Formula & Symmetry & Case & Method & Defect's formation energy in mid-gap, under the growth that favours it [eV] \\
\hline
B2SeS & R3m & As on Se's site & the study of a defect (r2SCAN+rVV10, against HSE06's band edges) & 0.53 \\